Calculated properties

[r2SCAN+rVV10] Ba2AlNbO6 in Fm-3m, #225: mean atomic volume = 12.6 Å³ per atom
[HSE06] Ca2MnO3 in Immm: mean atomic volume = 12.8 Å³ per atom
[PET-OMat-S (machine-learned potential)] ordered HgSe0.5S0.5 in Cmmm, #65: mean atomic volume = 30.4 Å³ per atom
[optB88-vdW] InAsSSe3 in P1: mean atomic volume = 28.5 Å³ per atom